Compound; Functional; Transition-state C–H bond length for the bond being broken [Å]; Transition-state H–O distance for the bond being formed [Å]; Absolute value of the transition-state imaginary frequency, frozen slab [cm⁻¹]; net QTAIM charge on the adsorbate in the transition state [e]; Zero-point energy correction to the forward activation energy [eV]
CHCHC(O)CHC* + O* -> CCHC(O)CHC* + OH* on Ru (0001); rev-vdW-DF2; 1.50; 1.28; 1634; -1.95; -0.14